Calculated properties

compound; system; method; remark; Fermi level above the 4H-SiC VBM at which charge states -1 and -2 have equal formation energy [eV]
near-interface V_O at the 4H-SiC(11-20)/SiO2 interface; a-SiO2 side, 1.7 Å from interface 2, site with 2 Si nearest neighbors; TASK; "one site in one model; one charge is only metastable; the carrier is trapped on other atoms nearby; the defect moves or rebonds away from this site; the same calculation in HSE06 missed its lab check"; 3.56